First-principles data

| Crystal | Case | Method | Remark | Reaction energy, ΔE [eV] |
|---|---|---|---|---|
| an O vacancy near the interface of SiO2 on the polar faces of 4H-SiC | 1.2 Å into the amorphous SiO2 from interface 2, the C face, (000-1), of 4H-SiC against SiO2, total charge 0, reaction: Si-Si + H2O → Si-OH + H-Si | r²SCAN | one path at one site in one model; not checked against measurements | -2.30 |
| an O vacancy near the interface of SiO2 on Si0.75Ge0.25(001) strained to Si | 2.0 Å into the amorphous SiO2 from interface 1, total charge +1, reaction: among the atoms of Si-H-Si, a step that breaks Si-H and forms Si-Si and O-H | HISS | one path at one site in one model; the products have a lower arrangement; not checked against measurements | 1.12 |